Formula & Space group & Case & Theory & Result \\
\hline
tetragonal Fe4 Mn1 N5 & I4/m & - & r2SCAN+DMFT at 600 K & minimum of the magnetic-ion character at the VBM and at the CBM (DMFT, 0 if gapless or if the gap is set by a wide band) 0.00 % \\
MnFe3ScIn3O12 & Pmma & - & r2SCAN+U+rVV10 & shear modulus 74 GPa; modulus of elasticity 197 GPa \\
MnTi3Se6S2 & C2/m & element: Mg & r2SCAN+rVV10 & avg. E_bind per interstitial Mg atom 2.54 eV; average Mg insertion potential vs. Mg metal 1.27 V; volumetric swelling on magnesium uptake 7.7 %; incorporated Mg content x (atoms/f.u.) 1; ΔE vs. competing phases (Mg-filled host) 57 meV atom⁻¹ \\
orthorhombic Mg1 Na4 O6 W1 & Fdd2 & - & r2SCAN+rVV10 & shear modulus 70 GPa; modulus of elasticity 169 GPa \\